Calculated properties

near-interface Si dangling bond with three N back-bonds at Si3N4/GaN(1-100), at a depth of 4.5 Å in amorphous Si3N4 from interface 1 by hybrid DFT (HSE06) (remark: one site in one model; one charge is only metastable; this method missed its lab check) -> +1/-1 CTL referenced to the VBM of amorphous Si3N4 2.46 eV, Ec − E(+1/-1), amorphous Si3N4 1.98 eV
vanadium trialuminide [I4/mmm], D0₂₂, uniaxial tension along [001], other stresses relaxed by DFT (r2SCAN) (remark: run without spin, though a magnetic state lies lower at the highest stress; past the first instability in r2SCAN) -> transverse strain ε_[100] under an applied tensile strain of 32.5% -1.8 %
(-111) HfF4, reaction HfCl* + 3 F* → Hf vacancy + HfF3Cl(g) at a top Hf atom (originally bonded to 6 F), surface unit cell of 1.78 nm² by rev-vdW-DF2//r2SCAN+rVV10 (remark: not checked against measurements) -> E_des(etch product) 2.31 eV
Mo [Im-3m], Ir on Mo's site at the 1/2⟨111⟩ 71° mixed dislocation, Burgers vector 1/2⟨111⟩, line along ⟨111⟩, glide plane (110), one defect per 8.1 Å of line by DFT (PBEsol) (remark: the same calculation in r2SCAN missed its lab check in other metals) -> defect–dislocation binding energy, positive for attraction 0.86 eV
oxidation of the Si-Si bond in the silicon cluster model SiH2(SiH3)-SiH3 by H2O2 in aqueous solution, oxidation in a single concerted step, etchant 1 M, no additional explicit water by DLPNO-CCSD(T)/CBS//B3LYP-D4 plus ωB97M-V/SMD solvation (remark: this method missed its lab check; the change with temperature is unreliable; another saddle is lower in this method) -> log10 k (Eyring, per bond, k in s⁻¹, 80 °C, 1 M etchant) -13.1
O vacancy at the 180° domain boundary on the (010) plane in polar Pca2₁ Hf0.5Zr0.5O2, with the tetragonal pattern kept and the polar layers in register, cations ordered in planes that alternate along c, at -1% biaxial strain across the polar axis, charge 0, defect at (0.25, 0.75, 0.25) of the non-polar parent's cell, 3-fold O site, one defect per 53 Å² of wall by PBEsol on r2SCAN+rVV10 geometries (remark: not checked against measurements; the wall slides freely from some places; the wall is held partway through a step, so it depends on the defects' spacing) -> domain-wall binding energy of the defect (positive = bound) 0.109 eV
amorphous In-Ga-Zn oxide (In:Ga:Zn = 1:1:4), O atom (bonded to 1 In, 1 Ga and 1 Zn; 3.18 Å from the defect) at an O vacancy (charge 0; the missing O was bonded to 4 Zn; nearest metals Zn at 1.6 Å, Zn at 1.7 Å, Zn at 1.8 Å, Zn at 1.8 Å and Ga at 3.5 Å) by DFT (r2SCAN) (remark: such values missed their lab check; a learned potential made the glass) -> nuclear quadrupole coupling constant C_Q of ¹⁷O 5.88 MHz, asymmetry parameter η of the electric field gradient tensor 0.64
3C-silicon carbide [F-43m], vanadium hopping between interstitial positions, path: the lowest for long-range travel, charge +2 by hybrid DFT (HSE06) (remark: a change of spin could lower the barrier; not checked against measurements) -> migration energy barrier 2.85 eV
beta-gallium oxide, substitutional P impurity at the O site (P_{O}), O site with 4 Ga ligands, mean bond length 2.01 Å, net spin moment 0 μB when the charge is +5 and 1 μB when it is +4 by hybrid DFT (HSE06) (remark: it has rearranged away from the named sites; the same atoms are lower as another defect; one charge is never the lowest (negative U); an unsure charge correction; such values missed their lab check) -> E(q = +5, Req of q = +4) − E(q = +5, Req of q = +5) 2.32 eV, dimensionless Huang–Rhys coupling constant S for the defect relaxing in charge state +5 from its charge +4 geometry 40, ħω_eff, charge state q = +5, along the +5/+4 configuration coordinate 56 meV, ħω_eff, charge state q = +4, along the +5/+4 configuration coordinate 34 meV
amorphous oxide of Ga and Zn in the atomic ratio 1:2, O atom (neighbours Zn at 1.90 Å (which has 4 O), Zn at 1.96 Å (4 O), Zn at 2.01 Å (3 O), Zn at 2.06 Å (5 O); 3.57 Å from the defect) at an O vacancy holding one H (charge -1; as H on metal; the missing O was bonded to 1 Ga and 3 Zn; nearest metals Zn at 1.8 Å, Zn at 1.9 Å, Zn at 1.9 Å, Ga at 2.3 Å and Zn at 3.2 Å) by HSE06 ΔSCF on r2SCAN geometries (remark: not checked against measurements; a learned potential made the glass; metals trap two of the electrons, and in HSE06 such forms are almost never as stable as charge +1; without the cell's charged background, about 0.2 eV higher per unit of positive charge) -> O 1s XPS binding energy shift vs. the mean over O atoms in the defect-free film -0.93 eV
hydroxylated monoclinic HfO2(-111) surface with terminal and bridging OH densities of 2.3 and 2.3 nm⁻², respectively, reaction O-H* + Cu(acac)2 → O-Cu(acac)* + Hacac (first ligand exchange), surface cell area 1.31 nm² by r2SCAN+rVV10 (remark: this method missed its lab check on barriers; a higher saddle may lie on the way; a lower path may exist) -> ΔE‡_overall, largest rise from any state to a subsequent one, desorption step included 2.01 eV
α-In2Se3-type monolayer Ga2S2Se (S-Ga-S-Ga-Se, bottom to top), polar initial geometry, 4-coordinated metal lower and 6-coordinated metal upper, then relaxed by DFT (LDA) (remark: not checked against measurements) -> energy of the valence band top measured from the vacuum level above -6.127 eV, CBM vs. vacuum (top surface) -5.197 eV
tetragonal germanium dioxide, substitutional Co impurity at the Ge site (Co_{Ge}), charge -2, spin 3/2, about D2h symmetry, nucleus: Ge with 6 O at 1.81 to 1.96 Å, 3.4 Å from the atom with the most spin, mean of 4 alike by PBEsol on HSE06 geometries (remark: the isotropic part lacks core polarization) -> isotropic component of the germanium-73 hyperfine tensor -1.48 MHz, b(⁷³Ge) (hyperfine tensor with A∥ = a + 2b) -0.08 MHz
non-crystalline Al2O3 on (001)-oriented In2O3 in the bixbyite structure, O atom (bonded to 3 Al at 1.73 to 1.94 Å; 2.1 Å from the defect's centre; 2.4 Å into the amorphous Al2O3 from the interface) at an O vacancy (charge +2; 1.9 Å into the amorphous Al2O3 from the interface) in a stack by r2SCAN ΔSCF on HSE06 geometries (remark: atoms' shifts narrowly missed their lab check; one small model of the interface; includes a wider rearrangement of the stack; includes this model's interface dipole) -> core-level O 1s binding-energy shift (relative to the mean line inside the bixbyite In2O3 without the defect) 1.56 eV
HfS2 (P-3m1) with 2.08% of the S sites occupied by Br (6.2×10²⁰ cm⁻³), layered bulk, neutral dopants in a periodic supercell, undoped r2SCAN+rVV10 lattice parameters, without SOC by HSE06 on r2SCAN+rVV10 geometries (remark: not checked against measurements) -> EF − EC (rigid-band approximation, undoped host at the same electron concentration) 0.112 eV, electronic density of states at EF from the undoped band structure, rigidly filled with the same number of conduction electrons 9.9e+21 per eV per cm³
wurtzite gallium nitride [P63mc], As–Mg defect pair (As_{N}–Mg_{Ga}), charge 0, spin 1/2, about C3v symmetry, nucleus: Ga with 4 N at 1.94 to 1.95 Å, 4.64 Å from the atom with the most spin, mean of 6 alike by hybrid DFT (HSE06) -> ⁶⁹Ga quadrupolar coupling constant CQ 2.66 MHz, ηQ 0.40, net unpaired spin inside the atomic Voronoi polyhedron 0.001 electrons, Np↑ − Np↓ in the atom's PAW sphere 0.001 electrons, integrated d spin density inside the atomic PAW sphere 0.001 electrons